formula	symmetry	method	density of states within about 0.4 eV of the Fermi level [states/eV per atom]
WHfS₂Te₂	No. 164	r2SCAN+D3(BJ)	0.454